Calculated properties

transition-state theory on r2SCAN+rVV10 gives the reaction C4H11O2Si* + H* → C4H10 + H2O2Si* at a full inhibitor layer of butyltrihydroxysilane (bound by Si(nBu)(OH)3 + H* → SiC4H11O2* + H2O; 2.8 per nm²) on amorphous SiO2 surface with an OH density of 4.1 nm⁻² (1.45 nm² cell) (remark: this method missed its lab check on layers' densities and losses; a higher saddle may lie on the way; one patch of a glass that a learned potential made; the slab has a lower form; with estimated vibrations) a log10 A_fwd (pre-exponential in s⁻¹, T = 250 °C) of 12.9 and a log10 of the first-order rate constant of the forward reaction in s⁻¹ at 250 °C of -9.9.

transition-state theory on r2SCAN+rVV10 gives the reaction C4H10O3P* → C4H9* + HO3P* at a full inhibitor layer of butylphosphonic acid (bound by BuPO3H2 → PC4H10O3* + ½ H2; 5.4 per nm²) on clean Cu(111) (1.48 nm² cell) (remark: this method missed its lab check on layers' densities and losses; a higher saddle may lie on the way; a surface atom is also pulled from its site; other bonds change too; with estimated vibrations) a log10 A_fwd (pre-exponential in s⁻¹, T = 250 °C) of 13.2 and a log10 of the first-order rate constant of the forward reaction in s⁻¹ at 250 °C of -14.7.

transition-state theory on r2SCAN+rVV10 predicts that the reaction CHO2* → CHO* + O* at a full inhibitor layer of HCOOH (bound by HCOOH → CHO2* + ½ H2; 5.6 per nm²) on TiN(100) (clean surface) (1.78 nm² cell) (remark: this method missed its lab check on layers' densities and losses; with estimated vibrations) has a log10 A_fwd (pre-exponential in s⁻¹, T = 250 °C) of 13.1 and a log10 of the first-order rate constant of the forward reaction in s⁻¹ at 250 °C of -9.6.

transition-state theory on r2SCAN+rVV10 predicts that the reaction C4H10N* → C4H9* + HN* at a full inhibitor layer of butylamine (bound by BuNH2 → C4H10N* + ½ H2; 6.1 per nm²) on clean W(110) (1.48 nm² cell) (remark: this method missed its lab check on layers' densities and losses; with estimated vibrations) has a log10 A_fwd (pre-exponential in s⁻¹, T = 250 °C) of 13.7 and a log10 of the first-order rate constant of the forward reaction in s⁻¹ at 250 °C of 0.4.

transition-state theory on r2SCAN+rVV10 predicts that the reaction C2H5S* → C2H4 + S* + H* at a full inhibitor layer of ethanethiol (bound by EtSH + OH* → C2H5S* + H2O; 3.3 per nm²) on amorphous HfO2 surface with an OH density of 6.7 nm⁻² (1.19 nm² cell) (remark: this method missed its lab check on layers' densities and losses; one patch of a glass that a learned potential made; the reference surface relaxed to a lower form; with estimated vibrations) has a log10 A_fwd (pre-exponential in s⁻¹, T = 250 °C) of 12.6 and a log10 of the first-order rate constant of the forward reaction in s⁻¹ at 250 °C of -6.0.

transition-state theory on r2SCAN+rVV10 gives the reaction C4H10O3P* + H* → C4H10 + HO3P* at a full inhibitor layer of butylphosphonic acid (bound by BuPO3H2 + OH* → PC4H10O3* + H2O; 5.4 per nm²) on amorphous Al2O3 surface with an OH density of 7.2 nm⁻² (1.11 nm² cell) (remark: this method missed its lab check on layers' densities and losses; a higher saddle may lie on the way; one patch of a glass that a learned potential made; other bonds change too; the slab has a lower form; with estimated vibrations) a log10 A_fwd (pre-exponential in s⁻¹, T = 250 °C) of 13.0 and a log10 of the first-order rate constant of the forward reaction in s⁻¹ at 250 °C of -19.1.